LDA run on zirconium iridium cobalt silicide Zr2IrCo3Si4 (space group P-4m2) finished: electronic density of states near the Fermi level (within about 0.2 eV) = 0.534 states/eV per atom
PBEsol run on intermetallic LaPtGa5 (space group P4/mmm) finished: mean atomic volume = 19.3 A^3/atom